First-principles data

clean Ru(0001), surface Ru atom (bonded to 9 Ru, and to W of the adsorbate; level with the adsorbate-free surface's top heavy atom) beside the adsorbed product of the step WF6 → WF5* + F*, coverage 0.99 per nm²
functional: r²SCAN ΔSCF on r²SCAN+rVV10 geometries
remark: its lab check passed, but had no case like this; the product may have lower forms
Fermi-referenced Ru 3d5/2 XPS binding energy calibrated to a single measured peak: 279.83 eV
Ru 3d5/2 binding energy shift relative to the substrate peak: -0.17 eV
initial-state component of the Ru 3d5/2 binding energy shift with respect to the substrate line: -0.38 eV
Ru 3d5/2 core-level shift from the substrate line (final-state part only): 0.21 eV